DFT results

Ti2CN (P4/mmm) (+2% biaxial strain in the (001) plane) was studied in GFN1-xTB (tight binding), where its elastic strain energy equals 10.67 meV per atom and its mean in-plane stress (negative in compression) equals 8.395 GPa.
trigonal Zn₂Cd₂S₃Se (P3m1) was studied in revPBE, where its calculated min. direct gap equals 1.202 eV.